substitutional fluorine on the selenium sublattice of a suspended 2H-WSe<sub>2</sub> monolayer at 2% compressive biaxial strain by DFT-HSE06 → highest stable charge 1 e, lowest stable charge -1 e
CuAu-ordered Ga<sub>0.5</sub>Al<sub>0.5</sub>As in P-4m2, bromine-on-arsenic substitution, alloy with ordered site occupancies by DFT-HSE06 (remark: a further charge may be stable) → highest stable charge 2 e, lowest stable charge 0.00 e
Zn4SeS3 in P-43m, interstitial N, an ordered alloy by DD-RSH-CAM (remark: a lower state may be missing; a further charge may be stable; this method missed its lab check) → highest stable charge 1 e
cristobalite-like germanium diselenide in I-42d, ruthenium-on-germanium substitution by r2SCAN+rVV10 with HSE06 band edges → highest stable charge 1 e, lowest stable charge -3 e